Zr₄C₃N (space group R3̄m, #166); GGA-PBEsol; formation energy: -1.22 eV/atom